{"compound": "substitutional N on an O site with added H near the amorphous HfO₂/amorphous InGaZn₄O₇ interface", "system": "a-InGaZn₄O₇ side of interface 1, d = 2.7 Å", "method": "HISS", "remark": "one site in one model; not checked against measurements", "dissociation energy for release of a free H atom, defect charge q = 0 in both initial and final states [eV]": 4.26, "energy released on binding a free H atom, with the Fermi level at the conduction-band minimum of amorphous InGaZn₄O₇ [eV]": 3.46}
{"compound": "model 2 of the a-SiO₂/a-InGaZnO₄ interface with a nearby O vacancy and added H", "system": "a-SiO₂ side of interface 1, d = 0.4 Å", "method": "HISS", "remark": "one site in one model; includes a wider rearrangement of the stack; the passivant doesn't stay bonded at the defect; an unsure charge correction; its depth differs with its charge; not checked against measurements", "energy released on binding a free H atom, with the Fermi level at the valence-band maximum of amorphous InGaZnO₄ [eV]": 6.73, "E_bind of H (isolated-atom reference, positive = stable against loss of the atom), E_F at mid-gap of amorphous InGaZnO₄ [eV]": 4.95}